Computed values

formula, symmetry, functional, volume [A^3/atom]
Cu2CdZrS2Se2, Fmm2, SevenNet-0 (machine-learned potential), 24
Ga5AlN4As2, P3m1, HSE, 15